Calculated properties

| Compound | Symmetry | System | Method | Result | observed |
|---|---|---|---|---|---|
| NaCa<sub>4</sub>AlSn<sub>3</sub>Te<sub>4</sub>O<sub>24</sub> | P312 | - | HSE | computed electronic band gap 4.76 eV | - |
| cubic yttrium oxide | Ia-3 | - | HSE | computed electronic band gap 5.69 eV | band gap 5.6 eV (approximate) |
| TaSbO5 | C2 | - | HSE | computed minimum direct band gap 4.35 eV; mass density 7.73 g/cm3; formation energy with respect to competing phases -8 meV atom⁻¹ | - |
| ZnGa<sub>2</sub>GeN<sub>4</sub> | P-42m | - | r²SCAN | volume 11.3 A^3/atom | - |
| ZnBe<sub>4</sub>Te<sub>5</sub> | Cmc2<sub>1</sub> | - | HSE | computed electronic band gap 2.77 eV | - |
| Ba<sub>6</sub>Zn<sub>6</sub>ZrS<sub>14</sub> | I4/mcm | (100) face | r²SCAN | surface energy σ 0.61 J/m² | - |
| AsS<sub>3</sub> | P321 | (0001) face | r2SCAN+rVV10 | surface energy σ 0.09 J/m² | - |
| MnReAsO7 | P-3 | - | r2SCAN+U+rVV10 | volume 12.7 A^3/atom | - |
| PtAg<sub>3</sub> | I4/mmm | (213) face | r²SCAN | surface energy σ 1.21 J/m² | - |
| Ca2La2Mn2O9 | P321 | - | HSE | computed electronic band gap 4.11 eV | - |
| CeThO<sub>4</sub> | Pmmn | - | r²SCAN | heat of formation -3.95 eV per atom | - |
| calcium carbide-III | C2/m | - | r2SCANh | computed minimum direct band gap 3.90 eV; mass density 2.20 g/cm3; formation energy with respect to competing phases 78 meV atom⁻¹ | density 2.17 g/cm³ (III, X-ray density) |
| KGd(CO<sub>3</sub>)<sub>2</sub> | R-3 | (0001) face | r²SCAN | VBM depth below vacuum 5.04 eV | - |
| ZrTe3 | P21/m | - | r2SCAN+D4 | heat of formation -0.83 eV per atom | - |
| Cd<sub>4</sub>OTe<sub>3</sub> | I-42m | - | r2SCAN+rVV10 | magnetic moment per atom 0.00 μ_B/atom | - |
| GdLuAcO3N | Pnma | - | r²SCAN | heat of formation -3.11 eV per atom | - |
| PdPtSi<sub>2</sub> | Pmc2<sub>1</sub> | - | r²SCAN | shear modulus μ 74 GPa; E-modulus 193 GPa | - |
| Al<sub>35</sub>O<sub>3</sub>N<sub>33</sub> | P3m1 | N vacancy | the study of a defect in HSE06 (on r2SCAN's structures) | donor level below the CBM (HSE06) 0.87 eV; E<sub>A</sub> − E<sub>VBM</sub> of the defect (HSE06) 4.52 eV; ΔE between deepest V<sub>anion</sub> level and nearest band edge (HSE06) 0.87 eV | - |
| Si<sub>2</sub>O<sub>3</sub> (silicon sesquioxide) | R-3c | - | r²SCAN | shear modulus μ 29 GPa; E-modulus 70 GPa | - |
| BeB2C2 | I-42d | - | r²SCAN | volume 6.2 A^3/atom | - |
| Gd2O3 | P63mc | - | r2SCAN+rVV10 | mass density 8.53 g/cm3; formation energy with respect to competing phases 89 meV atom⁻¹; atomization energy per atom 7.10 eV per atom | Gd2O3 (Ia-3): density 7.61 g/cm³ |
| Dy<sub>5</sub>Co(BO<sub>3</sub>)<sub>6</sub> | P-3 | - | r²SCAN | shear modulus μ 64 GPa; E-modulus 169 GPa | - |
| Co2HfAl | Fm-3m | - | r²SCAN | mass density 9.80 g/cm3; formation energy with respect to competing phases -79 meV atom⁻¹; atomization energy per atom 5.41 eV per atom; D(E<sub>F</sub>) 0.23 per eV per atom | - |
| SrMn3InAl7Te16 | P1 | - | r²SCAN | shear modulus μ 13 GPa; E-modulus 33 GPa | - |
| Th<sub>2</sub>Pa<sub>2</sub>O<sub>9</sub> | P-3m1 | (01-11) face | r²SCAN | surface energy σ 0.89 J/m² | - |
| Mo<sub>2</sub>GaB<sub>2</sub> | I-4m2 | - | r²SCAN | shear modulus μ 159 GPa; E-modulus 396 GPa | - |
| orthorhombic tin monosulfide | Pnma | - | an optimally tuned hybrid with spin-orbit coupling | computed electronic band gap 1.17 eV | band gap 1.08 eV (orthorhombic) |
| Sr<sub>3</sub>Nb<sub>6</sub>F<sub>20</sub> | P-3m1 | - | r²SCAN | mass density 4.27 g/cm3; formation energy with respect to competing phases 51 meV atom⁻¹; atomization energy per atom 5.43 eV per atom | - |
| BaFeN<sub>2</sub> | Cmce | - | r²SCAN | bulk modulus B<sub>0</sub> 88 GPa | - |
| Zr2TiSi2 | P4/mbm | - | r²SCAN | mass density 5.35 g/cm3; formation energy with respect to competing phases 21 meV atom⁻¹; atomization energy per atom 5.98 eV per atom; D(E<sub>F</sub>) 0.39 per eV per atom | - |
| Li<sub>3</sub>Cu<sub>2</sub>Al<sub>5</sub>S<sub>10</sub> | P2<sub>1</sub> | - | a fit to the RPA's screening (on r2SCAN's bands) | screening wavenumber 1.24 Å⁻¹ | - |
| Cd<sub>2</sub>Fe<sub>3</sub>RhO<sub>8</sub> | R-3m | - | r2SCAN+U | largest atomic magnetic moment 4.01 μB; spontaneous magnetization 0.00 T; FM stabilisation energy against the most favourable competing order -6 meV per magnetic atom | - |